MoO3 adsorbed on Mo(321) by r2SCAN+rVV10//rev-vdW-DF2 (remark: the same calculation in rev-vdW-DF2 missed its lab check on binding energies) -> harmonic free energy of adsorption at 10 Pa (200 °C) -6.57 eV, harmonic free energy of adsorption at 10 Pa (300 °C) -6.29 eV, harmonic free energy of adsorption at 10 Pa (400 °C) -6.01 eV